First-principles data

r2SCAN predicts that GaSc4C2S [P-6m2, #187] has an average Bader volume per Sc atom of 10.4 Å^3, an average Bader volume per Ga atom of 31.2 Å^3, an average Bader volume per C atom of 18.0 Å^3 and an average Bader volume per S atom of 22.8 Å^3.